DFT results

1. formation of [VO(OH)(H₂O)₄]⁺ by H⁺-coupled single-electron reduction of [VO₂(H₂O)₄]⁺ in water: r²SCAN-D4/SMD//B3LYP-D4 with no outer waters (remark: the same calculation in ωB97M-V/SMD missed its lab check; the method's mean absolute error on like measurements is 0.26 V) standard potential E° vs. SHE 0.52 V
2. SiCl2I2 adsorbed on Si-terminated ZrSi2(021) (axes c < a < b): detailed balance with unit sticking on rev-vdW-DF2 (remark: this method missed its lab check on binding energies) log₁₀ of the desorption rate coefficient in s⁻¹ at 200 °C 8.7, log₁₀ of the desorption rate coefficient in s⁻¹ at 300 °C 9.9, log₁₀ of the desorption rate coefficient in s⁻¹ at 400 °C 10.8